| Formula | System | Functional | Remark | Result |
|---|---|---|---|---|
| hydroxylated bixbyite Y2O3(111), with 3.1 bridging OH per nm² | reaction O-H* + WF6 → O-WF5* + HF (first ligand exchange), 1.94 nm² cell | r²SCAN+rVV10 | not checked against measurements; a more strongly bound state lies off this path | ΔE_ads before reaction (negative if bound) -3.33 eV |
| otherwise bare GaN(10-10) | reaction NH3(g) + CH3* → NH2* + CH4(g) (exchange with a surface group; the molecule's H atom bonds to the surface group's C atom, and the rest of the molecule stays on the surface) at a surface Sc atom next to N, H* on an N next to the site, 1.32 nm² cell | ωB97M-V//r²SCAN+rVV10 | not checked against measurements | ΔE_ads before reaction (negative if bound) -1.72 eV; energy of the separated products relative to the separated reactants -1.94 eV; pre-desorption reaction energy, from separated reactants to adsorbed products -2.33 eV; E_des (product) 0.39 eV |